crystal & space group & method & result \\
\hline
Mg$_2$UTeO$_8$ & Cmmm, orthorhombic & r2SCAN+SOC & valence-band spin-splitting energy 0.00 meV; coefficient α of the SOC-induced valence-band spin splitting 0.00 eV Å; magnitude of the conduction-band spin splitting 0.00 meV; spin-splitting parameter α of the conduction band 0.00 eV Å \\
LaNiPdSnSb & P4/nmm & r²SCAN & interband part of Im ε(ω) at a photon energy of 3 eV 11; interband part of Im ε(ω) at a photon energy of 5 eV 8.4 \\
YPSe$_2$S$_2$ & P$\bar{1}$, triclinic & r2SCAN+rVV10 & average atomic basin volume of yttrium from Bader analysis 15.0 Å^3; average atomic basin volume of phosphorus from Bader analysis 12.5 Å^3; average atomic basin volume of selenium from Bader analysis 33.6 Å^3; average atomic basin volume of sulfur from Bader analysis 28.9 Å^3 \\
La8CuMn7O24 & Pm-3m & r2SCAN+U & net magnetization 0.65 μB per atom \\